Q: What does r2SCAN+rVV10 give for the etch step (*N)2(*NH)SiF + HCl(g) → (*N)2SiClF···*NH2 (HCl adding across the Si-N back bond (to *NH)) on (0001) face of beta-Si3N4 carrying 6.0 OH and 6.0 NH groups per square nanometer (in-plane cell area of 1.50 nm²) (remark: not checked against measurements; the surface is metastable, as it has a lower form)?
A: The adsorption energy before reaction (negative if bound) is -0.27 eV and the reaction energy (from the separated reactants to the product) is 0.78 eV.

Task: estimate the ωB97M-V//r2SCAN+rVV10 result for the etch step (*Si)2(*SiH)SiH + H2O2(g) → (*Si)(*SiH)SiH(OH) + *Si(OH) (H2O2 breaking the Si-Si back bond) on H-terminated Si(100)-(2×1), one H per dimer atom (cell area 1.18 nm²) (remark: not checked against measurements).
Answer: adsorption energy before reaction (negative if bound) -0.30 eV and reaction energy (from the separated reactants to the product) -4.27 eV

Task: estimate the r2SCAN+rVV10 result for the reaction MoCl5 → MoCl4* + Cl* (dissociative adsorption) on clean (111) surface of Au (surface supercell of 1.16 nm²) (remark: not checked against measurements).
Answer: adsorption energy before reaction (negative if bound) -1.91 eV, reaction energy (from the separated reactants to the product) -1.60 eV and reaction energy (from the separated reactants to the product, at the best site found) -1.68 eV

Task: estimate the r2SCAN+rVV10 result for the etch step (*O)3ZrF + HCl(g) → (*O)2ZrClF···*OH (HCl adding across the Zr-O back bond; Zr in place of the reacting Si atom) on α-cristobalite SiO2(101) with 4.9 single silanols per nm² (1.63 nm² cell) (remark: not checked against measurements; a lower adsorbed state, with the proton already passed, may exist).
Answer: adsorption energy before reaction (negative if bound) -0.50 eV

Q: What does ωB97M-V//r2SCAN+rVV10 give for the reaction H2(g) + Cl* → H* + HCl(g) (exchange with a surface group; the two bonds swap partners) at a surface Ge atom next to Ge on Si(001)-(2×1):Cl (surface supercell of 2.36 nm²) (remark: not checked against measurements)?
A: The adsorption energy before reaction (negative if bound) is -0.04 eV, the reaction energy (from the separated reactants to the separated products) is 0.45 eV, the reaction energy (from the separated reactants to the adsorbed products, before desorption) is 0.26 eV and the desorption energy of the gaseous product is 0.19 eV.

Q: What does HSE06-D3(BJ)//r2SCAN+rVV10 give for the reaction (O)2AlCl* + H2O → (O)2Al(OH)* + HCl (co-reactant's ligand exchange; following O-H* + AlCl3 → O-AlCl2* + HCl and then O-H* + O-AlCl2* → (O)2AlCl* + HCl; the grafted Al is bonded to two O and one OH of the surface) on hydroxylated α-Al2O3(0001), with 15.3 bridging OH per nm² (1.37 nm² cell) (remark: not checked against measurements)?
A: The adsorption energy before reaction (negative if bound) is -0.65 eV, the reaction energy (from the separated reactants to the separated products) is 0.64 eV, the reaction energy (from the separated reactants to the adsorbed products, before desorption) is -0.08 eV and the desorption energy of the gaseous product is 0.72 eV.

Task: estimate the r2SCAN+rVV10 result for the etch step NF3(g) → 3 F (each on 1 Ga) + N (on 1 N), which frees N2 (NF3 breaking its N-F bond) on bare GaN(10-10) slab (in-plane cell area of 0.99 nm²) (remark: not checked against measurements).
Answer: adsorption energy before reaction (negative if bound) -0.42 eV and reaction energy (from the separated reactants to the product) -8.16 eV

Q: What does RPBE//r2SCAN+rVV10 give for the reaction Si2H6 → SiH3* + SiH3* (dissociative adsorption) on adsorbate-free TiN(100) (surface supercell of 1.16 nm²) (remark: not checked against measurements)?
A: The adsorption energy before reaction (negative if bound) is 0.27 eV and the reaction energy (from the separated reactants to the product) is 0.42 eV.

Task: estimate the HSE06-D3(BJ)//r2SCAN+rVV10 result for the reaction O-H* + Si(OEt)4 → O-Si(OEt)3* + EtOH (first ligand exchange) on monoclinic HfO2(-111) ALD starting surface with 2.3 terminal hydroxyls and 2.3 bridging hydroxyls (OH) per nm² (surface supercell of 1.31 nm²) (remark: not checked against measurements).
Answer: adsorption energy before reaction (negative if bound) -2.67 eV, reaction energy (from the separated reactants to the separated products) -1.78 eV, reaction energy (from the separated reactants to the separated products, at the best site found) -2.49 eV, reaction energy (from the separated reactants to the adsorbed products, before desorption) -2.68 eV and desorption energy of the gaseous product 0.90 eV

Q: What does HSE06-D3(BJ)//r2SCAN+rVV10 give for the reaction Ge2H6(g) → GeH3* + GeH3* (dissociative adsorption; GeH3 goes to the Ge adatom and GeH3 to the Ge rest atom) at an adatom and the nearest rest atom (bare Ge and bare Ge) on adatom-reconstructed clean Ge(111)-2×2 (surface supercell of 1.66 nm²) (remark: not checked against measurements)?
A: The adsorption energy before reaction (negative if bound) is -0.59 eV and the reaction energy (from the separated reactants to the product) is -1.60 eV.

Q: What does HSE06-D3(BJ)//r2SCAN+rVV10 with a CCSD(T) cluster correction give for the reaction NH2(g) + H* → NH3(g) (abstraction by a radical) at a surface Si atom on 4H-SiC(0001) covered by adsorbed hydrogen (simulation cell of area 0.98 nm²) (remark: not checked against measurements)?
A: The adsorption energy before reaction (negative if bound) is -0.09 eV, the reaction energy (from the separated reactants to the separated products) is -0.77 eV, the reaction energy (from the separated reactants to the adsorbed products, before desorption) is -0.88 eV and the desorption energy of the gaseous product is 0.10 eV.

Q: What does rev-vdW-DF2//r2SCAN+rVV10 give for the reaction AsH3(g) → AsH2* + H* (dissociative adsorption) at the two atoms of one dimer (bare Si and bare Si) on clean Si0.25Ge0.75(001)-2×1 (2.51 nm² cell) (remark: not checked against measurements; one random arrangement of the alloy)?
A: The adsorption energy before reaction (negative if bound) is -0.81 eV and the reaction energy (from the separated reactants to the product) is -2.16 eV.